Relaxed structures from a DFT study of interstitial Ti in In3AlAs4 (P-43m)

They can include metastable forms and reference structures, such as a clean host or a free molecule. Learned potentials proposed many of the starting structures, and made any amorphous part.

A periodic cell (Al6As24In18Ti, charge -4), relaxed in DD-RSH-CAM with forces of up to 0.15 eV/Å left:
49
Lattice="-5.9727 -5.9727 5.9727 -5.9727 5.9727 5.9727 -5.9727 0 -11.9455" pbc="T T T"
As -7.476 1.343 -7.466
As -10.656 4.407 -6.784
In -8.99 -2.999 -5.998
Al -5.932 0.074 -5.985
Al -12.031 -5.783 -5.77
In -9.055 2.611 -5.685
As -7.352 -1.449 -4.632
As -13.319 -1.471 -4.519
As -13.333 4.485 -4.507
As -10.442 -4.555 -4.417
As -4.77 1.587 -4.392
As -10.687 1.238 -4.253
In -3.109 0.054 -3.062
In -6.013 -2.984 -2.949
In -8.786 -0.061 -2.942
In -11.91 -2.901 -2.805
In -11.891 3.088 -2.754
As -13.657 1.391 -1.795
As -7.482 -4.494 -1.408
As -4.511 -1.461 -1.417
As -10.456 -1.266 -1.356
As -7.319 1.466 -1.401
As -10.38 4.754 -1.443
Al -12.063 0.354 -0.109
Al -5.995 -0.079 -0.01
In -8.977 3.033 -0.045
In -9.084 -3.014 0.073
Ti -14.799 -0.161 0.057
As -12.872 -1.943 0.262
As -4.54 1.318 1.375
As -7.47 4.659 1.358
As -7.447 -1.446 1.452
As -10.506 1.491 1.455
In -5.607 3.363 2.719
In -14.322 -0.412 2.806
In -5.977 -2.978 2.997
In -12.322 -2.509 3.011
In -3.035 -0.132 2.953
In -8.882 0.076 3.064
As -7.185 1.602 4.397
As -7.432 -4.575 4.496
As -4.615 -1.411 4.607
As -10.463 -1.341 4.615
In -8.852 2.932 5.931
In -8.94 -3.003 5.992
Al -11.947 0.132 5.972
Al -6.063 0.055 5.987
As -10.47 1.471 7.428
In -9.434 -0.569 8.812

A periodic cell (Al6As24In18Ti, charge -4, net moment 2 μB), relaxed in DD-RSH-CAM with forces of up to 0.12 eV/Å left:
49
Lattice="-5.9727 -5.9727 5.9727 -5.9727 5.9727 5.9727 -5.9727 0 -11.9455" pbc="T T T"
As -7.502 1.357 -7.449
As -10.7 4.524 -6.942
Al -5.942 0.055 -5.998
In -9.025 -3.005 -5.945
Al -12.081 -5.799 -5.773
In -9.083 2.776 -5.772
As -7.358 -1.453 -4.626
As -13.311 -1.462 -4.537
As -10.53 -4.557 -4.387
As -4.773 1.549 -4.381
As -10.631 1.3 -4.329
In -3.095 0.028 -3.069
In -6.018 -2.989 -2.954
In -8.777 -0.033 -2.966
In -11.933 3.105 -2.878
In -11.926 -2.907 -2.819
As -13.541 1.406 -1.647
As -10.433 4.679 -1.464
As -4.521 -1.464 -1.429
As -10.396 -1.309 -1.414
As -7.318 1.445 -1.386
As -7.446 -4.459 -1.338
Al -11.963 0.212 -0.056
In -9.002 2.987 -0.053
Al -6.007 -0.1 0.002
In -9.095 -3.024 0.101
Ti -14.729 -0.118 0.136
As -12.742 -2.043 0.314
As -7.482 4.622 1.339
As -4.533 1.298 1.368
As -7.461 -1.443 1.471
As -10.496 1.459 1.491
In -5.557 3.39 2.631
In -14.303 -0.358 2.93
In -6.003 -2.97 3.015
In -3.055 -0.129 2.991
In -12.354 -2.499 3.051
In -8.866 0.08 3.094
As -7.166 1.623 4.379
As -7.455 -4.584 4.495
As -4.628 -1.423 4.626
As -10.457 -1.338 4.619
In -8.885 2.907 5.889
In -8.948 -3.002 5.981
Al -11.937 0.114 5.995
Al -6.056 0.077 5.977
As -10.491 1.499 7.438
As -7.457 4.493 7.41
In -9.415 -0.53 8.728

A periodic cell (Al6As24In18Ti, charge -3, net moment 1 μB), relaxed in DD-RSH-CAM:
49
Lattice="-5.9727 -5.9727 5.9727 -5.9727 5.9727 5.9727 -5.9727 0 -11.9455" pbc="T T T"
In -8.97 -0.044 -8.936
As -7.33 1.436 -7.469
As -10.495 4.436 -7.308
As -10.468 -1.383 -7.243
In -8.465 -3.058 -6.319
Al -5.928 0.047 -5.961
Al -11.986 -0.018 -5.865
In -9 2.719 -5.899
Al -11.973 5.882 -5.906
As -10.549 -4.545 -4.572
As -7.458 -1.259 -4.552
As -13.365 4.483 -4.493
As -10.742 1.525 -4.352
In -6.016 -2.859 -3.081
In -12.029 -2.803 -3.062
In -9.095 0.041 -2.978
In -2.956 0.042 -3.02
In -5.929 2.923 -2.932
In -12.441 2.843 -2.511
As -13 0.108 -1.979
As -4.543 -1.365 -1.483
As -7.421 1.4 -1.421
As -10.564 4.494 -1.398
As -10.413 -1.543 -1.343
Ti -14.77 0.153 -0.107
In -8.76 -3.042 -0.037
Al -5.941 0.043 0
In -8.906 3.037 -0.016
Al -11.866 -0.103 0.126
As -10.437 -4.478 1.394
As -7.394 -1.355 1.433
As -4.457 1.448 1.373
As -10.502 1.505 1.424
As -7.346 4.568 1.422
As -13.424 -1.539 1.504
In -5.904 2.962 2.949
In -5.928 -2.825 3.036
In -15.044 -0.026 3.04
In -8.968 0.077 2.982
As -13.295 1.383 4.406
As -7.283 -4.588 4.47
As -10.458 -1.458 4.516
As -7.365 1.443 4.533
In -8.794 -3 5.907
Al -11.94 -0.035 5.872
In -8.903 3.069 5.894
As -10.682 1.622 7.153
As -7.641 -1.273 7.451
In -9.631 0.816 9.361

A periodic cell (Al6As24In18Ti, charge -1, net moment 1 μB), relaxed in DD-RSH-CAM:
49
Lattice="-5.9727 -5.9727 5.9727 -5.9727 5.9727 5.9727 -5.9727 0 -11.9455" pbc="T T T"
In -8.957 -0.08 -8.94
As -7.39 1.417 -7.491
As -10.42 -1.448 -7.238
Al -5.85 0.069 -6.104
Al -11.926 0.022 -5.964
In -8.998 2.806 -6.013
In -8.906 -3.059 -5.612
As -7.245 -1.279 -4.604
As -4.559 1.505 -4.561
As -10.582 1.46 -4.457
As -11.04 -5.05 -4.252
In -11.94 -2.959 -3.055
In -8.86 0.057 -3.05
In -5.948 -2.912 -3.012
In -14.85 0.037 -3.027
In -3.03 0.028 -3.048
In -11.868 3.198 -2.919
As -10.259 4.756 -1.556
As -10.368 -1.476 -1.542
As -13.218 1.373 -1.498
As -16.479 -1.37 -1.382
As -4.516 -1.397 -1.42
As -7.404 1.471 -1.392
As -7.169 -4.371 -1.175
Al -11.829 -0.088 -0.124
Al -0.29 -0.073 -0.039
Al -5.953 0.035 0.009
In -9.042 3.02 -0.026
In -8.915 -2.919 0.081
Ti -14.941 0.235 0.29
As -13.295 -1.582 1.227
As -10.55 1.409 1.415
As -7.434 4.513 1.444
As -7.343 -1.37 1.489
As -4.52 1.423 1.468
In -14.48 0.444 2.924
In -11.945 -2.943 3.035
In -8.931 0.064 2.985
In -5.96 3.006 2.992
In -5.919 -2.889 3.101
As -7.468 -4.513 4.458
As -10.489 -1.375 4.558
As -7.385 1.461 4.572
In -8.977 -3.007 5.962
In -9.088 2.871 5.974
Al -11.906 -0.044 6.08
As -7.415 -1.426 7.344
As -7.549 4.385 7.376
As -10.58 1.411 7.519
